DFT results

crystal	space group	case	theory	remark	energy relative to the fcc structure [meV/atom]
dhcp Pd	P6_3/mmc	-	RPA@r2SCAN	-	10.69
bcc Pb	-	-	HSE12s	doubtful: it includes the strain energy of another functional's geometry	61.21
hcp Ir	-	-	MS2	doubtful: it includes the strain energy of another functional's geometry	95.71
dhcp Au	-	initialized in the P63/mmc phase	PET-OMAD-S (machine-learned potential)	-	2.88
dhcp Cu	-	-	HSE06	doubtful: it includes the strain energy of another functional's geometry	1.93
Pt	P6_3/mmc	-	MEAM (force field)	-	11.36
Al	Im-3m	-	PET-MAD-S 1.6 (machine-learned potential)	-	112.4